{"compound": "Mg3STe2", "space_group": "P-3m1", "method": "r2SCAN", "volume [Å³/atom]": 23.3}